Calculated properties

We ran r2SCAN+U and HSE06 on rhombohedral AlCr$_{2}$VO$_{6}$ (R3) and found that its elastic stiffness constant C$_{15}$ is 8.9 GPa.

When tetragonal CuGaSiSe$_{4}$ (I$\bar{4}$) is calculated with DFT (r2SCAN), the elastic stiffness constant C$_{11}$ is 69.3 GPa, the elastic stiffness constant C$_{12}$ is 23.3 GPa, the elastic stiffness constant C$_{13}$ is 38.9 GPa, the elastic stiffness constant C$_{33}$ is 70.5 GPa, the elastic stiffness constant C$_{44}$ is 40.3 GPa and the elastic stiffness constant C$_{66}$ is 30.5 GPa.

We ran PBEsol+U on BiFeO3 (R3m) and found that its elastic stiffness constant C$_{11}$ is 196 GPa, its elastic stiffness constant C$_{12}$ is 92.7 GPa, its elastic stiffness constant C$_{13}$ is 47.1 GPa, its elastic stiffness constant C$_{33}$ is 160 GPa, its elastic stiffness constant C$_{44}$ is 12.6 GPa and its elastic stiffness constant C$_{14}$ is -21.8 GPa.

When RhSnSbO6 (P42nm) is calculated with DFT (r2SCAN), the elastic stiffness constant C$_{11}$ is 268 GPa, the elastic stiffness constant C$_{12}$ is 203 GPa, the elastic stiffness constant C$_{13}$ is 153 GPa, the elastic stiffness constant C$_{33}$ is 489 GPa, the elastic stiffness constant C$_{44}$ is 101 GPa and the elastic stiffness constant C$_{66}$ is 218 GPa.